| formula | space group | system | functional | specific surface energy [J/m^2] |
|---|---|---|---|---|
| (110) tetragonal W₂IrPt surface | P4/mmm, no. 123 | 9.6 Å film | r2SCAN | 3.33 |
| Ca2YAu3 | Cmmm | (010) surface, 7.6 Å film | LDA | 1.01 |
| (010) monoclinic LiAuP₂ surface | C2/m, no. 12 | 4.8 Å film | r2SCAN | 0.46 |
| (100) tetragonal Ag₂AlBO₄ surface | I4̄, no. 82 | 7.2 Å film | PBEsol | 1.43 |